Crystal  Space group  Functional  DOS at E$_{F}$ [per eV per atom]
cubic Cu$_{6}$GeS$_{8}$Ti  No. 216  r2SCAN meta-GGA  0.90
monoclinic Cu$_{2}$Ga$_{5}$Sc$_{5}$  No. 12  r2SCAN meta-GGA  0.42